Simulation summary

We ran DFT (r2SCAN) on a Sn-for-Ta substitution (site 2 of 2) in HfTa<sub>2</sub>NbC<sub>4</sub> (Pmm2, no. 25) (1 in 8) and found that its substitution energy is 5.45 eV.

When a neutral Bi interstitial in Sc<sub>6</sub>BiO<sub>12</sub> (R-3, no. 148) (38-atom cell) is calculated with HISS (remark: doubtful: the average over energy may be far from the value at the Fermi level itself, and can even change the other way), the average DOS within approximately ±0.4 eV of the Fermi level is 0.067 states/eV per atom.